orthorhombic vanadium monoboride in Pnma, on the lattice of MnB by AM05 => DOS within ~0.2 eV of E_F 0.227 states/eV per atom
trigonal GaInSSe2 in P3m1 by DFT (r2SCAN) => DOS within ~0.2 eV of E_F 0.115 states/eV per atom